Computed values

Sr3BiN(110) on an InGaAs2(100) [zincblende (110)] substrate by r2SCAN+rVV10 with HSE06 band edges → valence offset (film less substrate) 1.04 eV, conduction offset (film less substrate) 1.21 eV
Fd-3m MgAl2O4(110) on Fm-3m Ba2MgWO6(110) by r2SCAN+rVV10 with HSE06 band edges → valence offset (film less substrate) 0.214 eV, conduction offset (film less substrate) 3.20 eV
orthorhombic BaTiO3(100) on a CdTe(100) substrate, coincidence cell 2 by r2SCAN+rVV10 with HSE06 band edges → valence offset (film less substrate) -2.91 eV, conduction offset (film less substrate) -0.682 eV
Ge4As2Te7(0001) on a Sr3V2O8(0001) substrate by r2SCAN+rVV10 with HSE06 band edges → valence offset (film less substrate) 1.34 eV
NaLuS2(0001) on a Bi2Se3O10(110) substrate, coincidence cell 2 by r2SCAN+rVV10 with HSE06 band edges → valence offset (film less substrate) 2.49 eV, conduction offset (film less substrate) 1.05 eV
I41/a CaMoO4(001) on Fd-3m Si(110), fit 3 by r2SCAN+rVV10 with HSE06 band edges → valence offset (film less substrate) -3.76 eV, conduction offset (film less substrate) -0.0606 eV
Pmn21 Cu2ZnSiS4(110) on I41/amd HfSiO4(110) by r2SCAN+rVV10 with HSE06 band edges → valence offset (film less substrate) 4.07 eV, conduction offset (film less substrate) -0.517 eV
Fm-3m Xe(111) on P2/c GdTaO4(010) by r2SCAN+rVV10 with HSE06 band edges (remark: 4f levels left out) → valence offset (film less substrate) 0.349 eV, conduction offset (film less substrate) 1.72 eV
hexagonal MoS2(0001) on an InP(111)B substrate by r2SCAN+rVV10 with HSE06 band edges → valence offset (film less substrate) 0.580 eV, conduction offset (film less substrate) 0.644 eV
ScVO4(101) on an AlP(110) substrate by r2SCAN+rVV10 with HSE06 band edges → valence offset (film less substrate) -2.77 eV, conduction offset (film less substrate) -0.894 eV
R-3 CrGeTe3(0001) on P63/mmc InGaO3(0001) by r2SCAN+rVV10 with HSE06 band edges → valence offset (film less substrate) 2.74 eV
Cu2CdSnS4(001) on an InN(10-10) substrate by r2SCAN+rVV10 with HSE06 band edges → valence offset (film less substrate) 0.314 eV, conduction offset (film less substrate) 0.700 eV